HSE06 hybrid DFT predicts that Mg2Sn2GeO8 in C2/m has an a of 11.68 Å, a b-axis length of 3.092 Å, a cell parameter along the c axis of 9.832 Å, a ρ_calc of 5.314 g cm⁻³, a mean nearest-neighbor separation of 1.950 Å and a conventional-cell β of 121.1 degrees. DFT (PBEsol) gives a substitutional Pd impurity at the Rh site (PdRh) in L12 TaRh3 (on 1 of 24 sublattice sites) an a of 3.848 Å, a mean distance between the dopant and its 12 nearest neighbours of 2.734 Å and a ΔV_atom/V_atom of 0.202 %. r2SCAN meta-GGA predicts that a substitutional Sb impurity at the Sn site (SbSn) (site 3 of 3) in Sn3Ge4 in P-1, no. 2 (on 1 of 12 sublattice sites) has an a of 4.320 Å, a b-axis length of 7.443 Å, a cell parameter along the c axis of 12.90 Å, a mean distance between the dopant and its 4 nearest neighbours of 2.703 Å and a ΔV_atom/V_atom of 1.063 %. r2SCAN meta-GGA predicts that PtRh2S4 in I41/amd has an a of 7.065 Å and a cell parameter along the c axis of 9.608 Å. r2SCAN meta-GGA gives chromium dinitride (CrN2) in P-6m2, no. 187 an a of 2.707 Å, a cell parameter along the c axis of 3.678 Å, a ρ_calc of 5.693 g cm⁻³, a mean nearest-neighbor separation of 1.548 Å and a shortest interatomic distance of 1.347 Å. r2SCAN meta-GGA gives a substitutional Bi impurity at the Cd site (BiCd) (site 3 of 3) in MgCd5Te6 in P2, no. 3 (on 1 of 10 sublattice sites) an a of 6.666 Å, a b-axis length of 6.658 Å, a cell parameter along the c axis of 10.30 Å, a mean distance between the dopant and its 4 nearest neighbours of 3.079 Å and a ΔV_atom/V_atom of 2.778 %. r2SCAN+D3(BJ) predicts that WMo2S3Te3 in Cm, no. 8 has an a of 16.32 Å, a b-axis length of 3.350 Å, a cell parameter along the c axis of 7.628 Å, a ρ_calc of 7.405 g cm⁻³, a mean nearest-neighbor separation of 2.515 Å and a conventional-cell β of 113.2 degrees. r2SCAN meta-GGA predicts that a substitutional Se impurity at the Te site (SeTe) (next to 3 Hg and 1 Zn) in ordered Hg0.5Zn0.5Te in Pmn21, no. 31 (on 1 of 16 sublattice sites) has an a of 4.452 Å, a b-axis length of 8.927 Å, a cell parameter along the c axis of 6.323 Å, a mean distance between the dopant and its 4 nearest neighbours of 2.650 Å and a ΔV_atom/V_atom of -1.172 %. DFT (PBEsol) gives a substitutional Gd impurity at the Sr site (GdSr) in scheelite-type strontium molybdate (on 1 of 4 sublattice sites) an a of 5.329 Å, a cell parameter along the c axis of 11.65 Å, a mean distance between the dopant and its 8 nearest neighbours of 2.424 Å and a ΔV_atom/V_atom of -4.002 %. DFT (PBEsol) gives ordered CuSe0.5S0.5 in P21, no. 4 an a of 3.899 Å, a b-axis length of 7.530 Å, a cell parameter along the c axis of 5.138 Å, a ρ_calc of 5.668 g cm⁻³, a mean nearest-neighbor separation of 2.255 Å and a mean nearest-neighbour (NN) distance of selenium for a coordination number of 4 of 2.382 Å. r2SCAN meta-GGA gives a substitutional Ag impurity at the Pt site (AgPt) in SrCa3Pt in Pm-3m, no. 221 (dopant: Ag, 12.5%) an a of 5.741 Å, a mean distance between the dopant and its 6 nearest neighbours of 2.967 Å and a ΔV_atom/V_atom of 1.466 %. r2SCAN meta-GGA gives a substitutional C impurity at the N site (CN) (next to 2 Al and 2 Ga) in Ga3Al2N2P3 in Cm, no. 8 (on 1 of 6 sublattice sites) an a of 12.02 Å, a b-axis length of 3.496 Å, a cell parameter along the c axis of 8.800 Å, a mean distance between the dopant and its 4 nearest neighbours of 1.987 Å and a ΔV_atom/V_atom of 0.446 %.